Calculated properties

[r²SCAN+rVV10] cubic Sc₃Nb₃Os₈Sn₂ (space group Pm3̄m, No. 221): density = 14.02 g/cm³, energy above competing phases = 41 meV/atom, cohesive energy = 7.13 eV/atom, states at Fermi level = 0.08 per eV per atom
[r2SCAN] cubic AcRhGe₃ (space group Pm3̄n, No. 223), (110) surface: surface energy = 0.8 J/m²
[r2SCAN] Rb17Na6InAl8F48 (space group Immm): volume = 15 Å³ per atom
[r2SCAN] triclinic NiTi₇O₁₆ (space group P1̄, No. 2), (210) surface, on: cation: adsorption energy of H2O on a metal or metalloid ion = -1.58 eV, adsorption energy of NH3 on a metal or metalloid ion = -2.12 eV, adsorption energy of H2O on a metal or metalloid ion less that of NH3 = 0.54 eV